DFT results

## BaOsGeO6 in P312
vdW-DF-C09 results
remark: doubtful: it includes the strain energy of another functional's geometry
formation energy: -1.88 eV per atom

## Ga2B2N3As in R3m
PET-OMAD-S (machine-learned potential) results
formation energy: -0.35 eV per atom

## Lu2O2Se in P-3m1
HSE06 hybrid DFT results
formation energy: -3.22 eV per atom

## NbFe2Si in Fm-3m
vdW-DF2 results
formation energy: -0.22 eV per atom